Simulation summary

- Hf2FeAl [P4/mmm, No. 123]: DFT-PBEsol E_form -0.31 eV atom⁻¹
- Pb7SSe4Te2 [R-3m, No. 166]: PET-OMat-S (machine-learned potential) E_form -0.51 eV atom⁻¹
- Ba2IrZnSe6 [Fm-3m, No. 225]: DFT-r2SCAN E_form -0.90 eV atom⁻¹
- Ag4AlGa3S8 [C2, No. 5]: SCAN (remark: doubtful: it includes the strain energy of another functional's geometry) E_form -0.68 eV atom⁻¹